Computed values

With r2SCAN, we obtain for the La–CdS(0001) interface an energy per unit interface area of -4.65 J/m2.

Calculations on the Au–CdSe(10-10) interface with r2SCAN yield an energy per unit interface area of 0.525 J/m2.